Computed values

[PBEsol on r2SCAN geometries] tantalum (Ta) (Im-3m, No. 229), Co hopping between interstitial positions (remark: the same calculation in r2SCAN missed its lab check): energy of the highest saddle above the substitutional guest = 2.60 eV
[optB86b-vdW on r2SCAN geometries] zirconium (Zr) (P6_3/mmc, No. 194), Ni hopping between interstitial positions (remark: the same calculation in r2SCAN missed its lab check): energy of the highest saddle above the substitutional guest = 0.49 eV
[optB86b-vdW on r2SCAN geometries] titanium (Ti) (P6_3/mmc, No. 194), Si hopping between interstitial positions (remark: the same calculation in r2SCAN missed its lab check): energy of the highest saddle above the substitutional guest = 2.54 eV